{"formula": "lanthanum yttrium scandium oxide (La2YScO6)", "sg": "P-6m2", "xc": "vdW-DF3-opt2", "volume per atom [Å3/atom]": 19.6}
{"formula": "Ba2O2Te", "sg": "C2/m", "xc": "DFT (r2SCAN)", "formation energy per atom [eV atom⁻¹]": -2.00}
{"formula": "rubidium potassium rhenium oxide (RbK2ReO4)", "sg": "I-4", "case": "(001)-plane biaxial strain: -0.8%", "xc": "DFT (r2SCAN)", "lowest zone-center optical phonon frequency (negative if imaginary) [1/cm]": 76.21}
{"formula": "potassium indium oxide (KInO2)", "sg": "P63/mmc", "xc": "hybrid DFT (HSE06)", "calculated smallest direct gap [eV]": 3.813}
{"formula": "ordered Ba1.5Sr0.5ZnS3", "sg": "Cm", "xc": "PET-OMat-S (machine-learned potential)", "remark": "without LO-TO splitting", "ω_max(Γ) [1/cm]": 288}
{"formula": "Rb4IBr3F4", "sg": "Amm2", "xc": "DFT (PBEsol)", "K0 [GPa]": 21}
{"formula": "In2O3", "sg": "Pbcn", "case": "-1.5% biaxial strain in the (010) plane", "xc": "PBE0-1/3", "lowest zone-center optical phonon frequency (negative if imaginary) [1/cm]": 102.5}
{"formula": "Au2CdGeS3Te", "sg": "Cm", "xc": "DFT (r2SCAN)", "ρ_calc [g/cm³]": 6.682, "average nearest-neighbor distance [Å]": 2.365, "a [Å]": 8.473, "lattice parameter b [Å]": 8.054, "c-axis length [Å]": 7.194, "average nearest-neighbor distance around Au (CN = 4) [Å]": 2.698}